Computed values

optB88-vdW predicts that CaTe [F-43m] (remark: without LO-TO splitting) has a highest phonon wavenumber at q = 0 (without LO–TO splitting) of 170 cm^-1.
mBJ gives rhombohedral InPSZn [R3m, #160] a CBM effective mass of 0.21 m0.
PET-MAD-S 1.6 (machine-learned potential) predicts that monoclinic BrCsHI [Pm, #6] has a bulk elastic modulus of 8 GPa.
PBE0 gives NaMgZnBO3Br2 [R3] a lowest q = 0 optical phonon frequency ν_opt (minus sign if imaginary) of 37.14 cm^-1.
r2SCAN+D3(BJ) predicts that orthorhombic InGaP2 (indium gallium phosphide) [Cmmm, #65] (at 1.5 GPa) has a one-third of the trace of the high-frequency dielectric tensor of 8.806 and a direction-averaged n(0) of 2.967.
HSE06 gives Sc4Au3In [R-3m] (-2% biaxial strain in the (10-10) plane) a calculated Eg of 0.00 eV.
r²SCAN gives cubic CdZn3Te4 (cadmium zinc telluride) [P-43m, #215] a calculated Eg of 1.54 eV.
r2SCAN+D3(BJ)-ATM predicts that monoclinic LuO4Sb [C2/c, #15] has an average volume per atom of 11.9 Å3/atom.
r²SCAN predicts that Cs2Rb3H5 [C2/m] has a volumetric mass density of 2.956 g/cm^3, an average nearest-neighbor distance of 2.912 Å, a unit-cell parameter a of 15.32 Å, a cell length b of 4.307 Å, a length of lattice vector c of 11.04 Å and a β (conventional cell) of 125.7 °.
PBEsol predicts that trigonal MgSe3TeZn3 [P3m1, #156] (-0.5% biaxial strain in the (11-20) plane) has a strain energy of 0.364 meV/atom and a ⟨σ∥⟩ (tension positive) of -0.472 GPa.
mBEEF gives tetragonal InAlSb2 (indium aluminum antimonide) [P-4m2, #115] (+1% biaxial strain in the (001) plane) a calculated smallest direct gap of 0.789 eV.
r2SCAN0 gives triclinic PdPtSn2S8 (palladium platinum tin sulfide) [P-1, #2] (+1.2% biaxial strain in the (100) plane) a calculated smallest direct gap of 2.399 eV.